First-principles data

r²SCAN run on RaHfO3 in Pm-3m, Sr substituting for Ra, 1 in 8 finished: substitutional energy = -0.22 eV